Calculated properties

Formula  Case  Method  CN_eff(Zn)  Average bond distance of Zn to its bonded neighbors [Å]  CN_eff(Ca)  Average bond distance of Ca to its bonded neighbors [Å]  CN_eff(S)  Average bond distance of S to its bonded neighbors [Å]
layered hexagonal (held flat) ZnS with Ca on 4.17% of the cation sites  stress-free, one quasi-random Zn46Ca2S48 cell  r2SCAN+rVV10  3.4  2.307  4.8  2.675  3.4  2.318